Calculated properties

Compound	Symmetry	Method	Result
tetragonal MnAuAl	No. 123	DFT (r2SCAN)	mean Bader basin volume (Mn) 13.9 Å³; mean Bader basin volume (Au) 22.7 Å³; mean Bader basin volume (Al) 9.6 Å³
monoclinic LiIn$_2$PaSe$_4$	No. 10	r2SCAN+rVV10	nearest neighbours (Pa–Se) 2.69 Å; nearest neighbours (Li–Se) 2.75 Å; nearest neighbours (In–Se) 3.18 Å